Calculations on the neutral Nᵢ defect in Au₄InP₁₀ (R3m) (30-atom supercell, referenced to the pure elements) with GGA-PBEsol yield a formation energy of 1.47 eV.
Calculations on a neutral Ge interstitial in CoNiGe4 (Fmmm) (24-atom cell, from the pure elements) with PET-OMat-S (machine-learned potential) yield a formation energy of 2.66 eV.
With SCAN+rVV10, we obtain for the neutral V_Bi defect in SrCuBiS₃ (Cmcm) (36-atom supercell, referenced to the pure elements) (remark: doubtful: it includes the strain energy of another functional's geometry) a formation energy of 2.50 eV.
With r²SCAN, we obtain for the neutral V_Ni defect (next to 4 Ga, 6 Ni and 2 Pt) in PtNi₅Ga₂ (I4/mmm) (32-atom supercell, referenced to the pure elements) a formation energy of 1.36 eV.
With HSE, we obtain for the neutral Ni_B defect in HfNi₂B₂ (I4/mmm) (25-atom supercell, referenced to the pure elements) (remark: doubtful: it includes the strain energy of another functional's geometry) a formation energy of 2.03 eV.
With HSE, we obtain for the neutral V_In defect (14-fold site) in SrAg₄In₈ (C2/m) (26-atom supercell, referenced to the pure elements) (remark: doubtful: it includes the strain energy of another functional's geometry) a formation energy of 0.54 eV.
With HSE, we obtain for the neutral V_Ti defect (15-fold site) in Ti₃InO (Cmcm) (30-atom supercell, referenced to the pure elements) (remark: doubtful: it includes the strain energy of another functional's geometry) a formation energy of 1.95 eV.
With rVV10, we obtain for a neutral Se vacancy (site 2 of 4) in Ga8TeSe4S3 (P3m1) (48-atom cell, from the pure elements) a formation energy of 2.59 eV.
With GGA-PBEsol, we obtain for the neutral V_Ir defect (site 3 of 3) in Ti₆WIr₅ (Cmmm) (36-atom supercell, referenced to the pure elements) a formation energy of 1.53 eV.
With HSE, we obtain for the neutral Yb_Mg defect in YbMgSn (P31m) (27-atom supercell, referenced to the pure elements) (remark: doubtful: it includes the strain energy of another functional's geometry) a formation energy of 0.45 eV.
With AM05, we obtain for the neutral V_Hf defect (site 2 of 3) in ordered Hf₁.₅Zr₀.₅CS (P3m1) (32-atom supercell, referenced to the pure elements) (remark: doubtful: it includes the strain energy of another functional's geometry) a formation energy of 4.58 eV.
Calculations on the neutral V_In defect in ordered Sc₀.₄In₀.₄Ga₀.₂N (R3̄m) (30-atom supercell, referenced to the pure elements) with GGA-PBEsol (remark: doubtful) yield a formation energy of 4.63 eV.
Calculations on the neutral V_Pd defect (next to 4 Al and 8 Pd) in Pd₅Au₂Al (I4/mmm) (32-atom supercell, referenced to the pure elements) with LAK (remark: doubtful: it includes the strain energy of another functional's geometry) yield a formation energy of 0.01 eV.
With SCAN, we obtain for the neutral V_Br defect in AcBr₂I (Cmcm) (24-atom supercell, referenced to the pure elements) (remark: doubtful: it includes the strain energy of another functional's geometry) a formation energy of 4.00 eV.
Calculations on the neutral S_Mo defect (next to 3 S and 3 Se) in WMo₂S₃Se₃ (P3m1) (36-atom supercell, referenced to the pure elements) with r2SCAN+D3(BJ)-ATM yield a formation energy of 6.15 eV.
Calculations on the neutral Te_I defect in HfTeHI (R3m) (28-atom supercell, referenced to the pure elements) with MACE-MPA-0+D3(BJ) (machine-learned potential) yield a formation energy of 0.91 eV.